DFT results

Compound	Space group	System	Functional	Remark	Result
Li_Ta in a-Ta50C25N25	-	mean over sites	r2SCAN	a learned potential made the glass	Bader charge of Li 0.86 e; Bader atomic volume of Li 3.0 Å³; magnetic moment per Li atom 0 μ_B; d_NN of Li 2.01 Å
TiC (titanium carbide)	Fm-3m	vacancy-mediated Li diffusion, on Ti's site, paired with a vacancy of Ti	r2SCAN	-	Bader atomic charge of lithium in the transition-state configuration 0.81 e; local magnetic moment on Li in the transition state 0 μ_B; transition-state relaxation volume 6.8 Å³; shortest Li-C interatomic distance at the saddle point 1.86 Å